First-principles data

crystal	symmetry	system	functional	remark	result
Mo<sub>3</sub>S<sub>8</sub>Zr	P-6m2, No. 187	W<sub>Mo</sub> (site 2 of 2), 1 of 9 replaced	SOGGA11	-	density of states within about 0.4 eV of the Fermi level 0.138 states/eV per atom
HfSiO4	I41/amd	(110) surface, 7.0 Å film	PBE0@PBE	-	electron affinity 2.6 eV
Sc6BiO12	R-3	-	DFT-PBEsol	-	elastic constant C33 267.0 GPa; elastic constant C44 61.99 GPa; Poisson's ratio (Hill average) 0.331; longitudinal speed of sound in a polycrystal 6.851 km/s; transverse speed of sound in a polycrystal 3.445 km/s; elastic Debye temperature 507.5 K
CuNiSn<sub>2</sub>	Pmma, No. 51	neutral V<sub>Cu</sub>, supercell of 32 atoms	rev-vdW-DF2	-	density of states within about 0.4 eV of the Fermi level 0.484 states/eV per atom
ordered YSc<sub>0.5</sub>Ga<sub>0.5</sub>N<sub>2</sub>	C2/m, No. 12	-	DFT-HSE06	-	computed band gap 1.6 eV
FeGaV	-	(110)-cut slab, film thickness ~10 Å	PBEsol+DMFT	-	computed band gap 0.0 eV
AgCu<sub>2</sub>Y<sub>3</sub>	P4/mmm, No. 123	-	DFT-HSE06	-	computed band gap 0.0 eV
ordered K<sub>0.25</sub>Rb<sub>0.75</sub>Cl<sub>2</sub>F	I4/mmm, No. 139	-	DFT-r2SCAN	-	energy of mixing from RbCl2F and KCl2F in the P4/mmm structure 1.080 meV/atom
NiV2O6	C2/c	(001) surface, 5.3 Å film	DFT-r2SCAN	-	surface energy 0.7 J/m2
LiO2	Pbca	(001) surface, 3.7 Å film	PBEsol+D3(BJ)	-	ionization energy 5.9 eV
Y6Cu4AgAu	I4/mmm	-	DFT (LDA)	-	computed band gap 0.0 eV
ordered Ta<sub>0.5</sub>Nb<sub>0.5</sub>W<sub>3</sub>	Pmmm, No. 47	-	HSE12s	-	density of states within about 0.4 eV of the Fermi level 0.352 states/eV per atom
Ge<sub>4</sub>NbW	C2/m, No. 12	(110) surface, t<sub>film</sub> = 9.3 Å	DFT-PBEsol	-	work function 4.8 eV
Al<sub>2</sub>AuZr	P4/mmm, No. 123	neutral V<sub>Al</sub>, relative to the pure elements, supercell of 32 atoms	DFT-HSE06	doubtful: it includes the strain energy of another functional's geometry	defect formation energy 2.2 eV
NiGe	P4/nmm	(001) surface, 4.8 Å film	HSEsol+SOC	doubtful: the k-mesh, or the interpolation on it, may be too coarse	work function 4.7 eV
Co<sub>4</sub>Cu<sub>2</sub>NbTi<sub>3</sub>	Amm2, No. 38	-	PET-OMat-S (machine-learned potential)	-	shear modulus (Hill average) 51.81 GPa; Young's modulus (Hill average) 140.2 GPa; highest zone-centre vibration of the computed cell 289.9 cm⁻¹; Poisson's ratio (Hill average) 0.353; longitudinal speed of sound in a polycrystal 5.562 km/s; transverse speed of sound in a polycrystal 2.654 km/s
Ge<sub>3</sub>NiTi<sub>4</sub>	I4/mcm, No. 140	(100) surface, t<sub>film</sub> = 9.7 Å	DFT-PBEsol	-	net moment 0.0 μB/atom
MgS (magnesium sulfide)	P4<sub>2</sub>/mnm, No. 136	-	DFT-PBEsol	-	elastic constant C11 49.65 GPa; elastic constant C12 51.48 GPa; elastic constant C13 48.75 GPa; elastic constant C33 94.96 GPa; elastic constant C44 15.63 GPa
Co<sub>3</sub>Mn	I4/mmm, No. 139	(100) surface, t<sub>film</sub> = 5.2 Å	DFT-HSE06	-	computed band gap 0.0 eV
GaOY<sub>3</sub>	Pm-3m, No. 221	neutral Ga<sub>Y</sub>, supercell of 40 atoms	r²SCAN+SOC	-	density of states within about 0.4 eV of the Fermi level 0.564 states/eV per atom
full-Heusler Fe<sub>2</sub>MnSi	-	Na<sub>Si</sub>, 1 of 8 replaced	DFT-r2SCAN	-	density of states within about 0.4 eV of the Fermi level 1.082 states/eV per atom; spin polarisation near the Fermi level -2.46 %; net spin moment of the cell 41.19 μB; largest spin moment on one atom 2.343 μB
Nb2AlC MAX phase	P63/mmc	Ca substituting for Nb, 25% Ca	r²SCAN+SOC	-	density of states within about 0.4 eV of the Fermi level 0.505 states/eV per atom
AgBiSTe	P4/nmm, No. 129	(100) surface, t<sub>film</sub> = 11.7 Å	MS1	-	density of states within about 0.2 eV of the Fermi level 0.063 states/eV per atom
InSnBi	P3m1	-	DFT (LDA)	-	density of states within about 0.4 eV of the Fermi level 0.533 states/eV per atom